- 2H-Si: EDIP (force field) E − E(I-43m) -180.8 meV atom⁻¹